Computed values

2D TaOClI (NbOI2 prototype), Cl top / I bottom, in a form with no polar shift, on its own relaxed lattice; PBEsol (remark: not checked against measurements; it has no polar well); energy referenced to the polar configuration: 0.0 meV per 8-atom cell
NbOI2-structured monolayer HfOF2, in a form with no polar shift, on its own relaxed lattice; r2SCAN+rVV10 (remark: not checked against measurements; it has no polar well); energy referenced to the polar configuration: 0.0 meV per 8-atom cell